Simulation summary

With optB86b-vdW on r2SCAN geometries, we obtain for W diffusion via vacancies in Au (gold) (Fm-3m, no. 225) (occupying the Au lattice site, associated with a missing Au atom) a local magnetic moment on W in the most stable configuration of 0 μB.
With DFT-PBEsol, we obtain for the solute W on the (111) surface of Ir (Fm-3m) (unreconstructed, with the B step (close-packed, with a triangular microfacet), on the vicinal (332) surface with terraces 12.5 Å wide, one W per 8.1 Å of step, with W attached to the step as an adatom) a W site moment, m(W) of 0.0 μB.